Simulation summary

Crystal, System, Method, Remark, Result
In-N bond breaking by H3PO4(aq) in InN modeled as an In(OH)2(H2O)-NH2 cluster, "pathway other than the lowest located, new ligand first coordinates at the metal center, 3 additional waters treated explicitly, 1 molar etchant", r2SCAN-D4/SMD//B3LYP-D4, "this method missed its lab check; the metal has fewer neighbors than in many solids, so may react far more easily than its film; the metal may hold too few waters; ωB97M-V's barriers on metals are below measured ones", Gibbs energy barrier at 25 °C (largest rise from the reactants or any minimum reached first) 63.9 kJ/mol
the aqueous cleavage of the Ga-O bond of GaCl2(H2O)-OGa(OH)2(H2O) (a cluster model of Ga2O3) by F⁻, "3 further explicit waters, etchant at 1 mol/L, a path on which the metal first binds the new group", PBE0-D3(BJ)/SMD//B3LYP-D4, "this method missed its lab check; the metal has fewer neighbors than in many solids, so may react far more easily than its film; the metal may hold too few waters; ωB97M-V's barriers on metals are below measured ones; forms with a further bridge, which can be much lower, were left out", "Gibbs energy barrier at 25 °C (largest rise from the reactants or any minimum reached first) 30.6 kJ/mol; log10 of the Eyring rate per bond in s⁻¹ (25 °C, 1 mol/L of etchant) 7.4"
Ge-Ge bond oxidation by HO2⁻ in water (Ge cluster model GeH2(GeH3)-GeH3), "oxidation in a single concerted step, etchant 1 M, no additional explicit water", ωB97M-V/SMD//B3LYP-D4, this method missed its lab check; with so few waters the barrier may be far off; ωB97M-V's barriers for Ge and SiGe are far above those from measured etch rates, "Gibbs energy barrier at 25 °C (largest rise from the reactants or any minimum reached first) 88.8 kJ/mol; log10 of the Eyring rate per bond in s⁻¹ (25 °C, 1 mol/L of etchant) -2.8; log10 of the second-order Eyring rate constant per bond in L mol⁻¹ s⁻¹ (25 °C, dilute limit) -2.8"
hydrolysis of the Si–O bond in the SiO2 cluster model Si(OSiH3)(OH)2-OH by H2O in aqueous solution, "associative mechanism, in pure water, 3 extra water molecules treated explicitly", PBE0-D3(BJ)/SMD//B3LYP-D4, this method missed its lab check, "Gibbs energy barrier at 25 °C (largest rise from the reactants or any minimum reached first) 79.2 kJ/mol; log10 of the Eyring rate per bond in s⁻¹ (25 °C, in pure water) -1.1"
OH⁻-induced splitting of the Si–N bond of the water-solvated silicon nitride cluster Si(OH)3-NH2, "2 extra explicit H2O, [etchant] = 1 M, associative pathway", ωB97M-V/SMD//B3LYP-D4, this method missed its lab check; ωB97M-V's Si-N barriers are far below those from measured etch rates, "Gibbs energy barrier at 25 °C (largest rise from the reactants or any minimum reached first) 44.3 kJ/mol; log10 of the Eyring rate per bond in s⁻¹ (25 °C, 1 mol/L of etchant) 5.0; log10 of the second-order Eyring rate constant per bond in L mol⁻¹ s⁻¹ (25 °C, dilute limit) 6.0"
the aqueous cleavage of the Si-O bond of Si(SiH3)3-OH (a cluster model of silicon) by water (helped by H3PO4), "3 further explicit waters, etchant at 1 mol/L, direct path with no adduct", PBE0-D3(BJ)/SMD//B3LYP-D4, this method missed its lab check, "Gibbs energy barrier at 25 °C (largest rise from the reactants or any minimum reached first) 77.5 kJ/mol; log10 of the Eyring rate per bond in s⁻¹ (25 °C, 1 mol/L of etchant) -0.8"
hydrolysis of the Si–O bond in the SiO2 cluster model Si(OH)3-OSi(OSiH3)3 by H2O in aqueous solution, "associative mechanism, in pure water, 3 extra water molecules treated explicitly", ωB97M-V/SMD//B3LYP-D4, this method missed its lab check, "Gibbs energy barrier at 25 °C (largest rise from the reactants or any minimum reached first) 77.1 kJ/mol; log10 of the Eyring rate per bond in s⁻¹ (25 °C, in pure water) -0.7"
the aqueous cleavage of the Si-O bond of Si(CH2CH2CF3)(OH)2-OSiH3 (a cluster model of a low-k film or a silane's monolayer) by H3PO4, "3 further explicit waters, etchant at 1 mol/L, a second alternative to the lowest path found, associative path", r2SCAN-D4/SMD//B3LYP-D4, this method missed its lab check, Gibbs energy barrier at 25 °C (largest rise from the reactants or any minimum reached first) 81.8 kJ/mol
the aqueous cleavage of the Si-N bond of Si(CH3)(OH)2-NHSiH3 (a cluster model of SiCN) by H2F3⁻, "3 further explicit waters, etchant at 1 mol/L, associative path", PBE0-D3(BJ)/SMD//B3LYP-D4, this method missed its lab check; ωB97M-V's Si-N barriers are far below those from measured etch rates, "Gibbs energy barrier at 25 °C (largest rise from the reactants or any minimum reached first) 61.3 kJ/mol; log10 of the Eyring rate per bond in s⁻¹ (25 °C, 1 mol/L of etchant) 2.1"
aqueous-phase scission of the hafnium–oxygen bond in Hf(OH)3-OHf(OH)3 (a molecular model for HfO2) by the HF2⁻ ion, "pathway other than the lowest located, new ligand first coordinates at the metal center, 4 additional waters treated explicitly, 1 molar etchant", LC-ωPBE-D3(BJ)/SMD//B3LYP-D4, "this method missed its lab check; the metal has fewer neighbors than in many solids, so may react far more easily than its film; the metal may hold too few waters; ωB97M-V's barriers on metals are below measured ones; forms with a further bridge, which can be much lower, were left out", Gibbs energy barrier at 25 °C (largest rise from the reactants or any minimum reached first) 58.3 kJ/mol
the aqueous cleavage of the Si-O bond of Si(OH)2F-OSi(OH)3 (a cluster model of SiO2) by water, "6 further explicit waters, in pure water, associative path", ωB97M-V/C-PCM//B3LYP-D4, this method missed its lab check, "Gibbs energy barrier at 25 °C (largest rise from the reactants or any minimum reached first) 48.8 kJ/mol; log10 of the Eyring rate per bond in s⁻¹ (25 °C, in pure water) 4.2"
aqueous germanium–hydrogen bond oxidation in the Ge(SiH3)(OH)2–H cluster model of SiGe with H2O2 as the oxidant, "3 additional explicit water molecules, 1 M etchant, stepwise oxidation", LC-ωPBE-D3(BJ)/SMD//B3LYP-D4, this method missed its lab check; ωB97M-V's barriers for Ge and SiGe are far above those from measured etch rates, "Gibbs energy barrier at 25 °C (largest rise from the reactants or any minimum reached first) 170.2 kJ/mol; log10 of the Eyring rate per bond in s⁻¹ (25 °C, 1 mol/L of etchant) -17.0"
cleavage of the Si-Si linkage in the Si:C cluster model Si(OH)3-SiH2CH3 by aqueous HF2⁻, "3 extra explicit H2O, [etchant] = 1 M, associative pathway", r2SCAN-D4/SMD//B3LYP-D4, this method missed its lab check, "Gibbs energy barrier at 25 °C (largest rise from the reactants or any minimum reached first) 81.9 kJ/mol; log10 of the Eyring rate per bond in s⁻¹ (25 °C, 1 mol/L of etchant) -1.6"
the aqueous cleavage of the In-As bond of In(OH)2(H2O)-AsH2 (a cluster model of InAs) by acid hydrolysis with H3O⁺, "no further explicit waters, etchant at 1 mol/L, hydrolysis", DLPNO-CCSD(T)/CBS//B3LYP-D4 plus ωB97M-V/SMD solvation, "this method missed its lab check; the metal has fewer neighbors than in many solids, so may react far more easily than its film; the metal may hold too few waters; with so few waters the barrier may be far off; ωB97M-V's barriers on metals are below measured ones", "Gibbs energy barrier at 25 °C (largest rise from the reactants or any minimum reached first) 130.1 kJ/mol; log10 of the Eyring rate per bond in s⁻¹ (25 °C, 1 mol/L of etchant) -10.0"
Si-N bond breaking in silicon nitride (modeled by the cluster Si(OH)F2-NHSiH3) by an aqueous F⁻/NH4⁺ etchant, "3 additional explicit water molecules, 1 M preassociated etchant, associative pathway", ωB97M-V/C-PCM//B3LYP-D4, this method missed its lab check; ωB97M-V's Si-N barriers are far below those from measured etch rates, "Gibbs energy barrier at 25 °C (largest rise from the reactants or any minimum reached first) 44.8 kJ/mol; log10 of the Eyring rate per bond in s⁻¹ (25 °C, 1 mol/L of preassociated etchant) 4.9"
"reaction Si(OH)2F-OH + H2O (Si–O cleavage, aq)", "associative mechanism, in pure water, 3 extra water molecules treated explicitly", PBE0-D3(BJ)/SMD//B3LYP-D4, this method missed its lab check, "Gibbs energy barrier at 25 °C (largest rise from the reactants or any minimum reached first) 52.6 kJ/mol; log10 of the Eyring rate per bond in s⁻¹ (25 °C, in pure water) 3.6"
Al-N bond breaking by HCl(aq) in AlN modeled as an Al(NH2)2(NH3)-NHAl(NH2)2(NH3) cluster, "3 more waters included explicitly, 1 mol dm⁻³ etchant with its components already associated, proceeds directly with no adduct", PBE0-D3(BJ)/SMD//B3LYP-D4, "this method missed its lab check; the metal has fewer neighbors than in many solids, so may react far more easily than its film; the metal may hold too few waters; ωB97M-V's barriers on metals are below measured ones; forms with a further bridge, which can be much lower, were left out", "Gibbs energy barrier at 25 °C (largest rise from the reactants or any minimum reached first) 107.2 kJ/mol; log10 of the Eyring rate per bond in s⁻¹ (25 °C, 1 mol/L of preassociated etchant) -6.0"
Si-O bond breaking by H3PO4(aq) in SiO2 modeled as a Si(OH)3-OSi(OH)3 cluster, "cluster-continuum, 1 added explicit waters, etchant at 1 M, addition–elimination via an adduct", ωB97M-V/SMD//B3LYP-D4, this method missed its lab check, "Gibbs energy barrier at 25 °C (largest rise from the reactants or any minimum reached first) 76.6 kJ/mol; log10 of the Eyring rate per bond in s⁻¹ (25 °C, 1 mol/L of etchant) -0.6; log10 of the second-order Eyring rate constant per bond in L mol⁻¹ s⁻¹ (25 °C, dilute limit) 0.2"
"wet hydrolysis step breaking the Si–C bond of SiF3–CH2OH, a low-k film cluster model with or without prior plasma exposure", "associative mechanism in pure water, 3 extra explicit H2O, alternative to the lowest-energy path found", r2SCAN-D4/SMD//B3LYP-D4, this method missed its lab check, Gibbs energy barrier at 25 °C (largest rise from the reactants or any minimum reached first) 114.1 kJ/mol
"aqueous cleavage of the Ge-Si bond of Ge(OH)2-Si on an edge of a ten-atom cage cut from silicon and capped with H, as on a (100) face, with Si elsewhere (a cluster model of SiGe) by F⁻", "3 extra explicit H2O, [etchant] = 1 M, associative pathway", ωB97M-V/SMD//B3LYP-D4, this method missed its lab check; ωB97M-V's barriers for Ge and SiGe are far above those from measured etch rates, "Gibbs energy barrier at 25 °C (largest rise from the reactants or any minimum reached first) 117.4 kJ/mol; log10 of the Eyring rate per bond in s⁻¹ (25 °C, 1 mol/L of etchant) -7.8; log10 of the second-order Eyring rate constant per bond in L mol⁻¹ s⁻¹ (25 °C, dilute limit) -7.8"
Ga-P bond breaking by HF(aq) in GaP modeled as a Ga(OH)2(H2O)-PH2 cluster, "pathway other than the lowest located, new ligand first coordinates at the metal center, 3 additional waters treated explicitly, 1 molar etchant", DLPNO-CCSD(T)/CBS//B3LYP-D4 plus ωB97M-V/SMD solvation, "this method missed its lab check; the metal has fewer neighbors than in many solids, so may react far more easily than its film; the metal may hold too few waters; ωB97M-V's barriers on metals are below measured ones", Gibbs energy barrier at 25 °C (largest rise from the reactants or any minimum reached first) 77.4 kJ/mol
the aqueous cleavage of the Si-N bond of SiF3-NHCH3 (a cluster model of SiCN) by OH⁻, "3 further explicit waters, etchant at 1 mol/L, associative path", ωB97M-V/SMD//B3LYP-D4, this method missed its lab check; ωB97M-V's Si-N barriers are far below those from measured etch rates, "Gibbs energy barrier at 25 °C (largest rise from the reactants or any minimum reached first) 40.5 kJ/mol; log10 of the Eyring rate per bond in s⁻¹ (25 °C, 1 mol/L of etchant) 5.7"
wet-chemical oxidation of the Ge-H bond of GeH3-H by H2O2 with added HCl in aqueous solution, "3 additional explicit water molecules, 1 M preassociated etchant, single-step oxidation", ωB97M-V/SMD//B3LYP-D4, "this method missed its lab check; B3LYP-D4 and ωB97M-V disagree, so the saddle may be misplaced; probably too high, as this functional overestimates saddles with a long O-O bond; ωB97M-V's barriers for Ge and SiGe are far above those from measured etch rates", "Gibbs energy barrier at 25 °C (largest rise from the reactants or any minimum reached first) 133.0 kJ/mol; log10 of the Eyring rate per bond in s⁻¹ (25 °C, 1 mol/L of preassociated etchant) -10.5"
aqueous Si–O cleavage reaction between NH2OH (reacting at its O site) and Si(OSiH3)2F-OSiH3 (a molecular model of SiO2), "3 extra explicit H2O, [etchant] = 1 M, associative pathway", ωB97M-V/C-PCM//B3LYP-D4, this method missed its lab check, "Gibbs energy barrier at 25 °C (largest rise from the reactants or any minimum reached first) 81.8 kJ/mol; log10 of the Eyring rate per bond in s⁻¹ (25 °C, 1 mol/L of etchant) -1.5"